crystal, symmetry, case, method, result
As2 Ca1 O8 Zr1(100) surface, No. 119, "top layer O, then O and CaZrAs₂O₄", r2SCAN, surface formation energy 0.6 J/m²
Ag4 P2 S7(001) surface, No. 15, "top layer Ag, then S", r2SCAN, outward relaxation of surface Ag atoms relative to the slab center -1.03 Å